{"compound": "isolated slab with 8 metal-atom layers built from bulk non-polar Pbcn ZrO2 in the (011) orientation", "system": "3 adsorbed H2O per face per 38 Å² surface unit cell, indices based on a 5.0 × 5.6 × 5.2 Å unit cell", "method": "LDA on r²SCAN+rVV10 geometries", "remark": "not checked against measurements; the Pbcn crystal isn't quite a minimum", "ΔE vs. bulk m-phase (P21/c) and free H2O at 0 K [meV per cation]": 62.8}